crystal	symmetry	case	functional	remark	result
ZnInGaO4	R3m	Be on In's site, ordered model, charge -1, Be relaxed off the site, no free-carrier scattering, 1e20 defects/cm³	HSE06 (partly with r2SCAN force constants) + T-matrix and Boltzmann transport	the same calculation in r2SCAN missed its lab check on dopants that give free carriers; the real, disordered material conducts heat much less well	average mass-only phonon-defect scattering rate at 0.5 THz 0.012 ns⁻¹; average mass-only phonon-defect scattering rate at 1 THz 0.17 ns⁻¹; average mass-only phonon-defect scattering rate at 1.5 THz 0.84 ns⁻¹; average mass-only phonon-defect scattering rate at 2 THz 1.9 ns⁻¹; average mass-only phonon-defect scattering rate at 3 THz 12 ns⁻¹; average mass-only phonon-defect scattering rate at 4 THz 30 ns⁻¹
zinc-blende Ge0.5Si0.5	-	Se at the Ge position, ordered host, 1×10²⁰ defects per cm³ in charge state +2, excluding free-carrier scattering	r2SCAN + T-matrix and Boltzmann transport	this method missed its lab check on dopants that give free carriers; the real, disordered material conducts heat much less well	average mass-only phonon-defect scattering rate at 0.5 THz 7.4e-05 ns⁻¹; average mass-only phonon-defect scattering rate at 1 THz 0.0013 ns⁻¹; average mass-only phonon-defect scattering rate at 1.5 THz 0.0079 ns⁻¹; average mass-only phonon-defect scattering rate at 2 THz 0.036 ns⁻¹; average mass-only phonon-defect scattering rate at 3 THz 0.58 ns⁻¹; average mass-only phonon-defect scattering rate at 4 THz 0.72 ns⁻¹
3C-SiC	-	Ca at the C position, 1E20 defects/cm3, defect charge +3 e, 1 unpaired e⁻, Ca relaxed away from the ideal site, free-carrier scattering not included	r2SCAN + T-matrix and Boltzmann transport	this method missed its lab check on dopants that give free carriers; leaves out scattering by the defect's spin or reorientation	average mass-only phonon-defect scattering rate at 2 THz 0.069 ns⁻¹; average mass-only phonon-defect scattering rate at 3 THz 0.40 ns⁻¹; average mass-only phonon-defect scattering rate at 4 THz 1.5 ns⁻¹; average mass-only phonon-defect scattering rate at 6 THz 14 ns⁻¹; average mass-only phonon-defect scattering rate at 8 THz 66 ns⁻¹; average mass-only phonon-defect scattering rate at 12 THz 28 ns⁻¹
β-Si3N4	P63/m, #176	C at the N position, site: N 2c (3-fold axis), charge state: -1, 1E20 defects/cc, w/o free-carrier scattering	HSE06 (partly with r2SCAN force constants) + T-matrix and Boltzmann transport	the same calculation in r2SCAN missed its lab check on dopants that give free carriers; the change in the bonds probably reaches beyond the atoms calculated; this method makes the pure crystal's conductivity far too high	average mass-only phonon-defect scattering rate at 2 THz 0.00063 ns⁻¹; average mass-only phonon-defect scattering rate at 3 THz 0.0043 ns⁻¹; average mass-only phonon-defect scattering rate at 4 THz 0.0088 ns⁻¹; average mass-only phonon-defect scattering rate at 6 THz 0.065 ns⁻¹; average mass-only phonon-defect scattering rate at 8 THz 0.35 ns⁻¹; average mass-only phonon-defect scattering rate at 12 THz 2.9 ns⁻¹
cubic diamond (C)	-	substitutional Cl, q = +2, 1 unpaired spin, defect density 1e20 cm⁻³, without phonon-carrier scattering	r2SCAN + T-matrix and Boltzmann transport	this method missed its lab check on dopants that give free carriers; leaves out scattering by the defect's spin or reorientation	average mass-only phonon-defect scattering rate at 4 THz 0.18 ns⁻¹; average mass-only phonon-defect scattering rate at 6 THz 1.1 ns⁻¹; average mass-only phonon-defect scattering rate at 8 THz 5.0 ns⁻¹; average mass-only phonon-defect scattering rate at 12 THz 82 ns⁻¹; average mass-only phonon-defect scattering rate at 16 THz 140 ns⁻¹; average mass-only phonon-defect scattering rate at 24 THz 68 ns⁻¹
alpha-Al2O3	R-3c	W on Al's site, neutral, 3 unpaired electrons, 1e20 defects/cm³	PBEsol (partly with r2SCAN force constants) + T-matrix and Boltzmann transport	the same calculation in r2SCAN missed its lab check; leaves out scattering by the defect's spin or reorientation	average mass-only phonon-defect scattering rate at 2 THz 5.0 ns⁻¹; average mass-only phonon-defect scattering rate at 3 THz 90 ns⁻¹; average mass-only phonon-defect scattering rate at 4 THz 510 ns⁻¹; average mass-only phonon-defect scattering rate at 6 THz 76 ns⁻¹; average mass-only phonon-defect scattering rate at 8 THz 66 ns⁻¹; average mass-only phonon-defect scattering rate at 12 THz 39 ns⁻¹
bromellite (BeO)	-	B at the Be position, defect charge -1, B in a relaxed off-site position, scattering by free carriers excluded, 1e20 defects per cm³	HSE06 (partly with r2SCAN force constants) + T-matrix and Boltzmann transport	the same calculation in r2SCAN missed its lab check on dopants that give free carriers	average mass-only phonon-defect scattering rate at 3 THz 0.0019 ns⁻¹; average mass-only phonon-defect scattering rate at 4 THz 0.0060 ns⁻¹; average mass-only phonon-defect scattering rate at 6 THz 0.034 ns⁻¹; average mass-only phonon-defect scattering rate at 8 THz 0.13 ns⁻¹; average mass-only phonon-defect scattering rate at 12 THz 1.1 ns⁻¹; average mass-only phonon-defect scattering rate at 16 THz 1.1 ns⁻¹
zinc-blende GaP	-	Si at the Ga position, q = +1, defect density 1×10²⁰ cm⁻³, without phonon-carrier scattering	r2SCAN + T-matrix and Boltzmann transport	this method missed its lab check on dopants that give free carriers	average mass-only phonon-defect scattering rate at 0.5 THz 0.0032 ns⁻¹; average mass-only phonon-defect scattering rate at 1 THz 0.054 ns⁻¹; average mass-only phonon-defect scattering rate at 1.5 THz 0.30 ns⁻¹; average mass-only phonon-defect scattering rate at 2 THz 1.2 ns⁻¹; average mass-only phonon-defect scattering rate at 3 THz 11 ns⁻¹
periclase (MgO)	-	As at the O position, defect density 1e20 cm-3, +1 charge state, 2 unpaired spins, electron-phonon scattering not included	PBEsol (partly with r2SCAN force constants) + T-matrix and Boltzmann transport	the same calculation in r2SCAN missed its lab check on dopants that give free carriers; leaves out scattering by the defect's spin or reorientation	average mass-only phonon-defect scattering rate at 2 THz 0.70 ns⁻¹; average mass-only phonon-defect scattering rate at 3 THz 5.0 ns⁻¹; average mass-only phonon-defect scattering rate at 4 THz 30 ns⁻¹; average mass-only phonon-defect scattering rate at 6 THz 160 ns⁻¹; average mass-only phonon-defect scattering rate at 8 THz 27 ns⁻¹; average mass-only phonon-defect scattering rate at 12 THz 20 ns⁻¹
wurtzite ZnO	P63mc, #186	Zr at the Zn position, q = +2, defect density 1×10²⁰ cm⁻³, without phonon-carrier scattering	r2SCAN + T-matrix and Boltzmann transport	this method missed its lab check on dopants that give free carriers; the change in the bonds probably reaches beyond the atoms calculated	average mass-only phonon-defect scattering rate at 1.5 THz 0.18 ns⁻¹; average mass-only phonon-defect scattering rate at 2 THz 0.80 ns⁻¹; average mass-only phonon-defect scattering rate at 3 THz 8.6 ns⁻¹; average mass-only phonon-defect scattering rate at 4 THz 7.4 ns⁻¹
wurtzite AlN	-	Au at the Al position, defect density 1e20 cm-3, +1 charge state, 3 unpaired spins, electron-phonon scattering not included	PBEsol (partly with r2SCAN force constants) + T-matrix and Boltzmann transport	the same calculation in r2SCAN missed its lab check on dopants that give free carriers; leaves out scattering by the defect's spin or reorientation; from a small supercell, whose images affect the defect strongly	average mass-only phonon-defect scattering rate at 2 THz 11 ns⁻¹; average mass-only phonon-defect scattering rate at 3 THz 280 ns⁻¹; average mass-only phonon-defect scattering rate at 4 THz 370 ns⁻¹; average mass-only phonon-defect scattering rate at 6 THz 69 ns⁻¹; average mass-only phonon-defect scattering rate at 8 THz 65 ns⁻¹; average mass-only phonon-defect scattering rate at 12 THz 73 ns⁻¹
zinc-blende InP	-	Y at the In position, neutral charge state, defect density 1×10²⁰ cm⁻³	PBEsol (partly with r2SCAN force constants) + T-matrix and Boltzmann transport	the same calculation in r2SCAN missed its lab check	average mass-only phonon-defect scattering rate at 0.5 THz 0.0031 ns⁻¹; average mass-only phonon-defect scattering rate at 1 THz 0.070 ns⁻¹; average mass-only phonon-defect scattering rate at 1.5 THz 0.84 ns⁻¹; average mass-only phonon-defect scattering rate at 2 THz 6.1 ns⁻¹; average mass-only phonon-defect scattering rate at 3 THz 2.1 ns⁻¹